Computed values

r2SCAN+U+rVV10 predicts that MnSn2I6 (P-31m) has a mean phonon frequency (Mn) of 113 cm-1, a mean phonon frequency (Sn) of 80 cm-1 and a mean phonon frequency (I) of 71 cm-1.
DFT-r2SCAN predicts that monoclinic barium superoxide (P21/c, monoclinic) has a mean phonon frequency of 290 cm-1, a Debye temperature of the mean phonon frequency of 556 K, a widest phonon gap of 890 cm-1, a zero point energy of 53.9 meV/atom and an isochoric specific heat at 298 K of 0.518 J/(g K).
DFT-r2SCAN gives μ-Nb6Co7 (R-3m, rhombohedral) a mean phonon frequency (Nb) of 156 cm-1 and a mean phonon frequency (Co) of 206 cm-1.
DFT-r2SCAN gives monoclinic K2Ag4S3 (potassium silver sulfide) (C2/m, monoclinic) a mean phonon frequency (K) of 112 cm-1, a mean phonon frequency (Ag) of 76 cm-1 and a mean phonon frequency (S) of 193 cm-1.